DFT results

DD-PBE0 on HSE06 geometries predicts that Hf incorporated on the Zr sublattice paired with Ga incorporated on the Zr sublattice in monoclinic zirconia (P2_1/c, #14) (charge 0, spin 1/2, about C1 symmetry, nucleus: Zr with 7 O at 2.03 to 2.28 Å, 2.28 Å from the atom with the most spin) (remark: a lower, rearranged state exists; the isotropic part lacks core polarization) has a ⁹¹Zr dipolar hyperfine term T (A∥ = a_iso + 2T) of 0.58 MHz.